Computed values

Within r2SCAN, cubic SrTiO3 (Pm-3m) with La/(La+Sr) = 6.25% (1.0×10²¹ cm⁻³) (periodic array of neutral dopants, at the undoped r2SCAN lattice, no spin-orbit coupling) (remark: not checked against measurements; forms that distort the whole host were lower) is found to have a mean energy of the La f level in the conduction band (above the valence band edge) of 4.93 eV, a bottom of the La f level in the conduction band (above the valence band edge) of 4.71 eV, a top of the La f level in the conduction band (above the valence band edge) of 5.04 eV, a filling of the La f level in the conduction band of 0.0 % and a share on La of the La f level in the conduction band of 77 %.